Crystal, Space group, Theory, Result
Ni7PdPt3, "P1, triclinic", r2SCAN, maximum ρλ over the transport axes 9.94 ×10⁻¹⁶ Ω m²; degree of transport spin polarisation 46 %
MgGaAlO4, P4122, r2SCAN, mean Bader atomic volume of magnesium 5.1 Å³; mean Bader atomic volume of gallium 6.9 Å³; mean Bader atomic volume of aluminum 3.2 Å³; mean Bader atomic volume of oxygen 13.5 Å³
Zr2IrGa8, "P4/mmm, tetragonal", r2SCAN, bulk modulus B 114 GPa
Zr4InSn, "P4/mcc, tetragonal", r2SCAN, bulk modulus B 104 GPa
NaPbMoF6, "P-31c, trigonal", r2SCAN+U, absolute difference between majority- and minority-spin VBM energies 1.76 eV; absolute difference between majority- and minority-spin CBM energies 0.15 eV
La2HfCo9, "R-3m, rhombohedral", r2SCAN, principal component of the electric field gradient at the lanthanum site -10.8 ×10²¹ V/m²; lanthanum electric field gradient (EFG) asymmetry parameter 0.00; magnitude of CQ(La) 53.9 MHz; highest NQR transition frequency for La 11.5 MHz; principal component of the electric field gradient at the hafnium site 20.5 ×10²¹ V/m²; hafnium electric field gradient (EFG) asymmetry parameter 0.00
Sc2InGa2, P4/mbm, r2SCAN, C_abs/V of a small sphere in water (400–700 nm) 14 μm²/μm³; C_abs/V of a small sphere in water (700–1350 nm) 6.1 μm²/μm³
Sc3Mn2RhSi3, Amm2, r2SCAN, G 78.2 GPa; modulus of elasticity 190 GPa; Poisson's ratio ν 0.22; density 4.88 g cm⁻³; K 111 GPa; universal anisotropic index 0.22
VOF, "P2_1/c, monoclinic", r2SCAN+U, electron occupation of the 3d subshell per vanadium atom 3.1; occupied V 3d band center relative to the valence band maximum -2.43 eV; electron occupation of the 2p subshell per oxygen atom 4.9; occupied O 2p band center relative to the valence band maximum -4.39 eV; electron occupation of the 2p subshell per fluorine atom 5.7; occupied F 2p band center relative to the valence band maximum -6.53 eV
Rh3PdIn4, "R-3m, rhombohedral", r2SCAN, C_abs/V of a small sphere in water (400–700 nm) 22 μm²/μm³; C_abs/V of a small sphere in water (700–1350 nm) 8.2 μm²/μm³
Bi2MgTiO6, "P2_1/c, monoclinic", r2SCAN, electron effective mass 0.94 m_0
Sc3Ag4Ga2, "C2/m, monoclinic", r2SCAN, NN Ag–Ga separation 2.57 angstrom; NN Sc–Ag separation 3.00 angstrom; NN Sc–Ga separation 3.02 angstrom
CuRuO4, "P2_1/c, monoclinic", r2SCAN, volume 10.1 Å³/atom
CO2, R-3c, r2SCAN+rVV10, mean Bader atomic volume of carbon 4.4 Å³; mean Bader atomic volume of oxygen 18.0 Å³
Sc2Ti2CBi2, I4/mmm, r2SCAN, volume 19.9 Å³/atom
CaPdO3, "Imma, orthorhombic", r2SCAN, average Ca Bader charge 1.61 e; average Pd Bader charge 1.48 e; average O Bader charge -1.03 e